DFT results

r2SCAN meta-GGA run on HfZrCo2Ir2Zn2 (P-4m2) finished: average QTAIM charge of Hf = 1.68 e, average QTAIM charge of Zr = 1.65 e, average QTAIM charge of Co = -0.28 e, average QTAIM charge of Ir = -1.64 e, average QTAIM charge of Zn = 0.26 e